Calculated properties

| Crystal | System | Theory | Remark | Result |
|---|---|---|---|---|
| bare Ru(0001) versus methylated amorphous SiO2 (SiOCH model) with 2.8 Si-CH3 per nm² and 1.4 OH per nm² | initial uptake of bis(ethylcyclopentadienyl)ruthenium after the inhibitor diethyl disulfide (100 Pa; a full layer wherever it stays), under 10 Pa of precursor | transition-state theory on optB88-vdW//r2SCAN+rVV10 (no better than guessing on published processes) | r2SCAN+rVV10 missed its lab check on sticking probabilities; first steps on ideal surfaces, not a film's selectivity; one patch of a glass that a learned potential made; the slab may have a lower form; this approach missed its lab check on selectivity; uptake on Ru(0001) is rough; uptake on SiOCH may be too high | log10 of the relative uptake rate on Ru(0001) versus SiOCH at 250 °C 9.6; log10 of the relative uptake rate on Ru(0001) versus SiOCH at 350 °C 7.2 |
| a-InGaZnO4 | reaction Ga-O + H2 → Ga-H + H-O of one molecule with one Ga-O bond, at one 2.13 Å bond picked for a low transition state, with the attacked Ga bonded to 5 O, and the leaving O to 2 Zn, 1 In and 1 Ga at angles of 93°, 121° and 129° to the bond | transition-state theory on r2SCAN+rVV10 | not checked against measurements; a learned potential made the glass; the search is unsure in glasses with a metal; reducing the cations instead may be far more favourable; no tunnelling or back reaction | log₁₀ of the elementary-step rate constant in s⁻¹ once the molecule has reached the bond, at 400 °C 9.3; log₁₀ of the pseudo-first-order rate constant per bond in s⁻¹, in equilibrium with gas at 1 bar and 400 °C -1.5; log₁₀ of the elementary-step rate constant in s⁻¹ once the molecule has reached the bond, at 900 °C 10.6; log₁₀ of the pseudo-first-order rate constant per bond in s⁻¹, in equilibrium with gas at 1 bar and 900 °C 1.9 |